DFT results

ωB97M-V/SMD//B3LYP-D4 with no outer waters run on monocation [Zn(H2NSO3)(H2O)5]⁺ in water solution, octahedral, singlet, ligand bound by 1 amide N; ligand, in any protonation state: sulfamate finished: Wiberg bond order from Zn to the ligand's amide N = 0.13, lowest Zn–O(H2O) WBI = 0.11, largest Zn–water Wiberg bond order = 0.12